Rh2GaAl (Pmma) by r²SCAN => 450 nm reflectance 44 %, 550 nm reflectance 42 %, 633 nm reflectance 44 %, 650 nm reflectance 45 %
AuRbTe (Pmma, No. 51) by r²SCAN+rVV10 => NN Au–Te separation 2.62 angstrom, NN Rb–Au separation 3.59 angstrom
Ga2Zn2MgSr (P-3m1, No. 164) by r²SCAN => volume-specific absorption cross-section σ_abs/V of a small sphere in H₂O (400–700 nm) 12 μm²/μm³, volume-specific absorption cross-section σ_abs/V of a small sphere in H₂O (700–1350 nm) 6.1 μm²/μm³
LaBr2F (P63/mmc, No. 194) by HSE06 => theoretical lowest direct bandgap 4.94 eV, theoretical Eg^SOC 4.82 eV, theoretical direct band gap with SOC 4.82 eV
LaCa2 (Cmcm, No. 63) by r²SCAN => zz component of the La electric-field-gradient tensor in its principal axis system -6.64 ×10²¹ V/m², asymmetry parameter η of the La EFG tensor 0.57, absolute value of eQV_zz/h at the lanthanum nucleus 33.1 MHz, highest-frequency La NQR line 6.84 MHz
Pd2RhY8 (C2/m, No. 12) by r²SCAN => d ln μ/d ln V of the magnetic moment μ -0.83, B 58.5 GPa
AmB4O8 (C2/c) by r²SCAN => E_hull 16 meV/atom, atomisation energy per atom 6.48 eV/atom, density 6.19 g/cc, ΔHf (incl. SOC) -2.674 eV/atom
V2FeAg3O8 (C2/c, No. 15) by r²SCAN+U => elastic stiffness constant C11 159 GPa, elastic stiffness constant C12 86.4 GPa, elastic stiffness constant C13 79.1 GPa, elastic stiffness constant C22 137 GPa, elastic stiffness constant C23 89.5 GPa, elastic stiffness constant C33 121 GPa
Er3CuGeS7 (P63) by r²SCAN => n(S 3p) per atom summed over filled states 4.7, mean energy of the filled sulfur 3p states measured from the valence band edge -2.84 eV
RuErSi (Pnma, No. 62) by r²SCAN => B0 146 GPa
CoAu3(NH3)6(CN)6·2H2O (P-1) by r²SCAN+rVV10 => n(O 2p) per atom summed over filled states 5.0, mean energy of the filled oxygen 2p states measured from the valence band edge -4.71 eV, n(N 2p) per atom summed over filled states 3.9, mean energy of the filled nitrogen 2p states measured from the valence band edge -4.94 eV, n(H 1s) per atom summed over filled states 0.4, mean energy of the filled hydrogen 1s states measured from the valence band edge -7.52 eV
Zn8AgCu2 (C2/m, No. 12) by r²SCAN => absorptive part of the interband relative permittivity at 3 eV 9.3, absorptive part of the interband relative permittivity at 5 eV 4.2
C15 ZrMo2 (Fd-3m) by r²SCAN => zz component of the Zr electric-field-gradient tensor in its principal axis system 0.00 ×10²¹ V/m², zz component of the Mo electric-field-gradient tensor in its principal axis system 0.80 ×10²¹ V/m², asymmetry parameter η of the Mo EFG tensor 0.00, absolute value of eQV_zz/h at the molybdenum nucleus 0.425 MHz, highest-frequency Mo NQR line 0.128 MHz
Ni3IrSi2 (Pmc21) by r²SCAN => real part of the relative permittivity at 633 nm 2.9, imaginary part of the dielectric function at 633 nm 18
Al5CuPtBa (Imm2, No. 44) by r²SCAN => total DOS at the Fermi energy calculated with SOC 0.28 per eV per atom
Sr2SiSe4 (Ama2) by HSE06 => theoretical Eg 3.43 eV
Sc6GeS4 (Cmcm, No. 63) by r²SCAN => NN Sc–S separation 2.49 angstrom, NN Sc–Ge separation 2.71 angstrom
Sn5Fe2La4 (P-1, No. 2) by r²SCAN => La 5d PDOS at EF (states/eV/La atom) 0.45, La 4f PDOS at EF (states/eV/La atom) 0.056, Fe 3d PDOS at EF (states/eV/Fe atom) 0.74, Sn 5s PDOS at EF (states/eV/Sn atom) 0.013, Sn 5p PDOS at EF (states/eV/Sn atom) 0.16
Ba3SbP (P21/c) by r²SCAN+rVV10 => NN Ba–P separation 3.12 angstrom, NN Ba–Sb separation 3.47 angstrom
CsRb2NpF8 (I-4m2) by r²SCAN+U => V/N 20.1 Å3/atom
MnCoRuSb (F-43m) by r²SCAN => g(EF) 0.32 per eV per atom
Cr2Rh9Pd (P4/mmm) by r²SCAN => mean Bader basin volume V_Bader of Cr 9.5 Å^3, mean Bader basin volume V_Bader of Rh 14.6 Å^3, mean Bader basin volume V_Bader of Pd 14.0 Å^3
MgBa2B2S6 (C2/m, No. 12) by r²SCAN => me* (DOS) 1.3 m0, Nc at 300 K 3.9e+19 cm^-3, gap to the next-higher conduction band 0.79 eV, effective mass of holes 0.87 m0, mdh* 2.5 m0, 300 K effective density of valence-band states NV 1e+20 cm^-3
GaCuGeTe4 (I-4, No. 82) by r²SCAN+rVV10 => mh (∥ ab) 0.35 m0, effective hole mass along the crystallographic c axis 0.48 m0